Simulation summary

- C3 Si3 Sn2 Ti2 (space group R3m, rhombohedral): LDA density of states within about 0.2 eV of the Fermi energy 0.562 states/eV per atom, maximum local spin moment 0.000 μB
- TiTaW2Mo4 (space group R-3m): SCAN density of states within about 0.2 eV of the Fermi energy 0.586 states/eV per atom
- Cu3Au-type ZrIr₃: PW91 density of states within about 0.2 eV of the Fermi energy 0.710 states/eV per atom, Fermi-surface average of vF 5.023 10⁵ m/s
- cesium silver antimony bromide (space group P4/mmm, tetragonal), under 6 GPa pressure: SCAN density of states within about 0.2 eV of the Fermi energy 0.122 states/eV per atom
- Co4 Ni2 Ru1 (space group Cm, monoclinic), +1.6% (010) biaxial strain, out-of-plane dimension fixed: PBEsol density of states within about 0.2 eV of the Fermi energy 1.309 states/eV per atom, spin polarization ratio near the Fermi energy -35.25 %, maximum local spin moment 1.659 μB, direction-averaged in-plane stress σip (positive for tension) 7.856 GPa
- B2 CoGa: r2SCAN density of states within about 0.2 eV of the Fermi energy 0.526 states/eV per atom, Fermi-surface average of vF 2.636 10⁵ m/s, ħω_p (directional average) 4.100 eV, orientationally averaged ρλ figure of merit 15.49 10⁻¹⁶ Ω m²
- MoReS4, sheet, +1% uniaxial strain in its plane, at right angles to a shortest lattice vector: WC density of states within about 0.2 eV of the Fermi energy 0.554 states/eV per atom
- TaV2W3 (space group Cmmm): PBE density of states within about 0.2 eV of the Fermi energy 0.782 states/eV per atom
- tantalum diselenide (space group P6₃/mmc, hexagonal): r2SCAN+rVV10 density of states within about 0.2 eV of the Fermi energy 0.767 states/eV per atom
- C1 N2 Ta1 W2 (space group Amm2, orthorhombic): PBEsol density of states within about 0.2 eV of the Fermi energy 0.328 states/eV per atom
- Pt3NiSi4 (space group R3): PBE density of states within about 0.2 eV of the Fermi energy 0.334 states/eV per atom
- Nb5 Se4 (space group I4/m, tetragonal): GFN1-xTB (tight binding) density of states within about 0.2 eV of the Fermi energy 1.234 states/eV per atom
- Ba2 Bi1 Nb1 O6 (space group P4/mmm, tetragonal): PBE density of states within about 0.2 eV of the Fermi energy 0.119 states/eV per atom
- manganese disulfide (space group Pnnm, orthorhombic): r2SCAN (remark: not the ground state; doubtful) density of states within about 0.2 eV of the Fermi energy 0.274 states/eV per atom, spin polarization ratio near the Fermi energy -94.83 %
- Sc2 Se1 Te2 (space group Cm, monoclinic): r2SCAN (remark: doubtful) density of states within about 0.2 eV of the Fermi energy 0.192 states/eV per atom
- TaNbAsP (space group Imm2), -3.6% biaxial strain in the (010) plane: LAK density of states within about 0.2 eV of the Fermi energy 0.119 states/eV per atom, energy relative to the unstrained structure 41.87 meV atom⁻¹, direction-averaged in-plane stress σip (positive for tension) -11.35 GPa
- rock-salt ZnTe (space group Fm-3m): PBEsol+SOC density of states within about 0.2 eV of the Fermi energy 0.518 states/eV per atom, Fermi-surface average of vF 6.182 10⁵ m/s
- As1 Ba1 P1 Pd2 (space group P4/mmm, tetragonal), biaxially strained by +2% in the (001) plane: TPSS (remark: doubtful) density of states within about 0.2 eV of the Fermi energy 0.346 states/eV per atom
- C2 Hf1 Nb1 (space group R-3m, rhombohedral): WC density of states within about 0.2 eV of the Fermi energy 0.320 states/eV per atom, Fermi-surface average of vF 6.330 10⁵ m/s
- In2 N1 P1 (space group R3m, rhombohedral): PBE density of states within about 0.2 eV of the Fermi energy 0.123 states/eV per atom
- Mo1 S2 Se2 Ta1, ultrathin sheet: PBE density of states within about 0.2 eV of the Fermi energy 0.497 states/eV per atom
- HfVN2 (space group P-6m2): PBE density of states within about 0.2 eV of the Fermi energy 0.461 states/eV per atom, Fermi-surface average of vF 3.171 10⁵ m/s
- Ni2MnGa (space group Fm-3m), +0.75% uniaxial strain along [111]: PBEsol density of states within about 0.2 eV of the Fermi energy 0.674 states/eV per atom, Fermi-surface average of vF 4.254 10⁵ m/s, spin polarization ratio near the Fermi energy -32.34 %, maximum local spin moment 3.305 μB, energy relative to the unstrained structure 0.588 meV atom⁻¹, axial stress under uniaxial loading (tensile positive) 2.194 GPa [experimental value: unstrained Ni2MnGa (L2_1 austenite, Fm-3m): ordered moment 3.84 μB (for Mn, neutron diffraction)]
- ZrVMn (space group Imma), +1.5% uniaxial strain along [010]: PBEsol density of states within about 0.2 eV of the Fermi energy 0.844 states/eV per atom